First-principles data

compound & symmetry & theory & remark & bulk modulus B0 [GPa] \\
\hline
tetragonal CaMg2InO & P4/mmm & DFT (PBEsol) & - & 62 \\
cubic NiCuAl2 & Fm-3m & DFT (PBEsol) & - & 155 \\
tetragonal Rb2MgMnF6 & P4/mmm & r2SCAN meta-GGA & not the ground state & 75 \\
chalcopyrite ZnGeSb2 & - & PET-OMat-S (machine-learned potential) & - & 43 \\
tetragonal Ag8Al & I4/mmm & EAM (force field) & - & 100 \\
monoclinic AlIn2GaSe2S2 & Cm & PET-MAD-S 1.6+D3(BJ) (machine-learned potential) & - & 29 \\
monoclinic Sc4Pb3Ge5 & Cm & r2SCAN meta-GGA & - & 71 \\
trigonal HfP2O6ClF & P3m1 & SevenNet-0+D3(BJ) (machine-learned potential) & - & 33 \\
rhombohedral Zr6InC & R-3 & PET-OMAD-S (machine-learned potential) & - & 103 \\
rhombohedral La6MoO12 & R-3 & DFT (PBEsol) & - & 132 \\
monoclinic Mg2Zn4S5Te & Cm & MACE-MPA-0 (machine-learned potential) & - & 54 \\
rhombohedral RhCo4 & R-3m & DFT (PBEsol) & - & 237 \\
hexagonal Ti4SnN2O & P-6m2 & SevenNet-l3i5 (machine-learned potential) & - & 181 \\
TiCu3Ag5 & Imm2 & EAM (force field) & - & 120 \\
tetragonal Co3PtNi2 & I4_1/amd & DFT (PBEsol) & - & 240 \\
LaAu6 & C2/c & DFT (PBEsol) & - & 134 \\
tetragonal Rb2AgAuH6 & I4/mmm & DFT (PBEsol) & - & 17 \\
trigonal La3P2S & P-3m1 & MACE-MPA-0 (machine-learned potential) & - & 74 \\
Ti2CO & I41/amd & MACE-MPA-0 (machine-learned potential) & - & 219 \\
MgHg3STe3 & Amm2 & DFT (PBEsol) & - & 43 \\
tetragonal Ca2LaCu & P4mm & DFT (PBEsol) & - & 27 \\
orthorhombic Ag2SnTe3 & Cmc2_1 & PET-OMat-S (machine-learned potential) & - & 36 \\
cubic ScAuZnAl & F-43m & PET-MAD-S 1.6 (machine-learned potential) & - & 97 \\
monoclinic MnCoFePt5Pd2Ni2 & Pm & MACE-MPA-0 (machine-learned potential) & - & 198 \\
tetragonal V5RhPt4 & P4/mmm & DFT (PBEsol) & - & 268 \\
rhombohedral La2AuAl6Ge4 & R-3m & DFT (PBEsol) & - & 82 \\
monoclinic RbCdInI4Br2 & C2 & MACE-MPA-0+D3(BJ) (machine-learned potential) & - & 14 \\
tetragonal Pt3AuZn2 & P4/mmm & DFT (PBEsol) & - & 210 \\
monoclinic Ba2ZnPAs & P2_1/m & PET-OMAD-S (machine-learned potential) & - & 30 \\
rhombohedral H6SeSBr2 & R3m & r2SCAN+D3(BJ) & doubtful: it relaxed to a cell whose proportions differ from the given one's by over 8% & 18 \\
monoclinic CaHgO2 & C2/m & MACE-MPA-0+D3(BJ) (machine-learned potential) & - & 73 \\
tetragonal CuAlTeS & P-4 & PET-MAD-S 1.6+D3(BJ) (machine-learned potential) & - & 68 \\